First-principles data

Calculations on AlYBaTe4 (P21/m) with r²SCAN+rVV10 yield a dNN(Al–Te) of 2.55 Å, a dNN(Y–Te) of 3.05 Å and a dNN(Ba–Te) of 3.33 Å.

Calculations on PmKTe4 (P4/nbm) with r²SCAN+rVV10 yield a Te–Te nearest-neighbor distance of 2.80 Å, a dNN(Pm–Te) of 3.26 Å and a dNN(K–Te) of 3.61 Å.

With r2SCAN, we obtain for CoHf (Cmcm) a dNN(Hf–Co) of 2.56 Å.

Calculations on ZnPd4Ca2Si3 (P-4m2) with r2SCAN yield a dNN(Pd–Si) of 2.37 Å, a dNN(Pd–Zn) of 2.49 Å and a dNN(Ca–Pd) of 3.21 Å.

Calculations on AuPdBa3 (C2/m) with r2SCAN yield a dNN(Ba–Pd) of 3.24 Å and a dNN(Ba–Au) of 3.36 Å.

Calculations on Cr4Zn2CN (P-3m1) with r2SCAN yield a dNN(Cr–C) of 1.97 Å, a dNN(Cr–N) of 2.02 Å and a dNN(Cr–Zn) of 2.70 Å.

With r2SCAN, we obtain for Ca2TeO5 (P21/c) a dNN(Te–O) of 1.88 Å and a dNN(Ca–O) of 2.28 Å.

With r2SCAN, we obtain for Ga7Pd2Ca3 (R-3m) a dNN(Pd–Ga) of 2.56 Å, a Ga–Ga nearest-neighbor distance of 2.67 Å, a dNN(Ca–Pd) of 3.19 Å and a dNN(Ca–Ga) of 3.22 Å.

With r²SCAN+rVV10, we obtain for C8H12BGaIN4S2 (C2/m) a dNN(C–H) of 1.08 Å, a dNN(B–H) of 1.20 Å, a dNN(C–N) of 1.35 Å, a dNN(C–S) of 1.73 Å, a dNN(Ga–S) of 2.32 Å and a dNN(Ga–I) of 2.61 Å.

Calculations on Rh2CsO4 (Pmmn) with r2SCAN yield a dNN(Rh–O) of 2.01 Å and a dNN(Cs–O) of 2.89 Å.

With r2SCAN, we obtain for AuCuHfMg (F-43m) a dNN(Hf–Cu) of 2.81 Å, a dNN(Mg–Au) of 2.81 Å and a dNN(Mg–Cu) of 2.81 Å.

With r²SCAN+U, we obtain for NiBiO3 (R-3) a dNN(Ni–O) of 2.09 Å and a dNN(Bi–O) of 2.20 Å.

Calculations on La2PdZn4Ga3 (P-4m2) with r2SCAN yield a dNN(Zn–Ga) of 2.47 Å, a dNN(Pd–Zn) of 2.53 Å and a dNN(La–Ga) of 3.31 Å.

With r2SCAN, we obtain for IrFeNpU (F-43m) a dNN(Fe–Ir) of 2.80 Å, a dNN(Np–Fe) of 2.80 Å and a dNN(U–Np) of 2.80 Å.

With r²SCAN+rVV10, we obtain for PuO5N (Imm2) a dNN(N–O) of 1.24 Å and a dNN(Pu–O) of 1.76 Å.

With r²SCAN+rVV10, we obtain for SnGe2Se3 (P3m1) a dNN(Ge–Se) of 2.67 Å and a dNN(Sn–Se) of 2.80 Å.

With r²SCAN+rVV10, we obtain for AcNa3S3 (R-3) a dNN(Na–S) of 2.73 Å and a dNN(Ac–S) of 2.98 Å.

Calculations on Cd3Rh2Gd3 (P-62m) with r2SCAN yield a dNN(Gd–Rh) of 2.92 Å and a dNN(Rh–Cd) of 2.98 Å.

With r²SCAN+U, we obtain for Fr3VCl6·4H2O (Immm) a dNN(O–H) of 0.99 Å, a dNN(V–O) of 1.99 Å, a dNN(H–Cl) of 2.07 Å, a dNN(V–Cl) of 2.38 Å and a dNN(Fr–Cl) of 3.53 Å.

Calculations on MgSrBa2O (P4/mmm) with r²SCAN+rVV10 yield a dNN(Sr–O) of 2.56 Å, a dNN(Ba–O) of 2.83 Å and a dNN(Ba–Mg) of 3.81 Å.

With r²SCAN+rVV10, we obtain for NH4CH2NS2 (Pca21) a dNN(H–N) of 1.01 Å, a dNN(C–N) of 1.33 Å and a dNN(C–S) of 1.72 Å.

Calculations on VIrSrO6 (C2) with r2SCAN yield a dNN(V–O) of 1.75 Å, a dNN(Ir–O) of 1.86 Å and a dNN(Sr–O) of 2.48 Å.

With r2SCAN, we obtain for Ga2PtZr2 (P4/mbm) a Ga–Ga nearest-neighbor distance of 2.49 Å, a dNN(Pt–Ga) of 2.53 Å and a dNN(Zr–Ga) of 2.75 Å.

Calculations on Co5Ti4Mg (P4/mmm) with r2SCAN yield a dNN(Ti–Co) of 2.47 Å and a dNN(Mg–Co) of 2.73 Å.

With r2SCAN, we obtain for Co4La3Ge4 (C2/m) a dNN(Co–Ge) of 2.36 Å and a dNN(La–Co) of 3.07 Å.

With r²SCAN+rVV10, we obtain for K4PI (Pnma) a dNN(K–P) of 3.24 Å and a dNN(K–I) of 3.51 Å.

Calculations on Fe5Mn5Si6 (Amm2) with r2SCAN yield a dNN(Fe–Si) of 2.34 Å, a Mn–Mn nearest-neighbor distance of 2.38 Å and a dNN(Mn–Si) of 2.39 Å.

Calculations on Zn2BaRb2S4 (C2/m) with r²SCAN+rVV10 yield a dNN(Zn–S) of 2.27 Å, a dNN(Ba–S) of 3.08 Å and a dNN(Rb–S) of 3.37 Å.

With r2SCAN, we obtain for RhAu8 (I4/mmm) an Au–Au nearest-neighbor distance of 2.84 Å and a dNN(Rh–Au) of 2.86 Å.

Calculations on HfPt4Zn2In (P4/mmm) with r2SCAN yield a dNN(Pt–In) of 2.76 Å, a dNN(Pt–Zn) of 2.76 Å and a dNN(Hf–Pt) of 2.78 Å.

With r2SCAN, we obtain for Pt7ZrGe2 (I4/mmm) a dNN(Pt–Ge) of 2.53 Å, a Pt–Pt nearest-neighbor distance of 2.84 Å and a dNN(Zr–Pt) of 2.84 Å.

With r²SCAN+rVV10, we obtain for SnSrBr4 (P2/m) a dNN(Sn–Br) of 2.99 Å and a dNN(Sr–Br) of 3.04 Å.